## added carbon atom in amorphous TiSi, single periodic cell, highest barrier point of the easiest cell-spanning diffusion path, surrounded by Si at 1.89 Å and three Ti at 1.99, 2.00, 2.08 Å, static energies without ZPE
RPBE on rescaled r2SCAN geometries results
remark: not checked against measurements; a site's energy may be too low, if the glass itself settled; a most stable site has a host atom moved to another place, and a lower one may have been missed; for H in metallic glasses such barriers are mostly above the measured ones; a learned potential made the glass
Ea,diff: 2.14 eV

## the aqueous cleavage of the Si-O bond of Si(OSiH3)(OH)F-OSiH3 (a cluster model of SiO2) by H2PO4⁻, 3 further explicit waters, etchant at 1 mol/L, associative path
ωB97M-V/C-PCM//B3LYP-D4 results
remark: this method missed its lab check
ΔGRC relative to isolated reactants (T = 25 °C): -6.9 kJ/mol
ΔG of TS1 for Si-O bond formation at 25 °C with respect to the separate reactants: 14.7 kJ/mol
G(adduct intermediate) − G(separated reactants) at 25 °C: 8.1 kJ/mol
Gibbs free energy ΔG at 25 °C of the second transition state, in which the Si–O bond breaks and H is transferred, referenced to infinitely separated reactants: 32.2 kJ/mol
G_rel of the product complex (25 °C, reference: infinitely separated reactants): 14.4 kJ/mol

## a single Na adatom on Ir(100)
r2SCAN+rVV10 results
remark: this method missed its lab check on metal adatoms
energy of adsorption from the free atom (negative for stable adsorption): -3.218 eV

## P21/c HfO2 with 6.25% of the cations replaced by Nd, charge-balanced by O vacancies at 1.56% site concentration, coherent with the (001) plane of the polar phase at 0% biaxial strain, in its own most stable orientation, one SQS supercell (Hf30Nd2O63)
LDA results
remark: not checked against measurements
ΔE relative to the polar Pca2_1 film: -21.6 meV per formula unit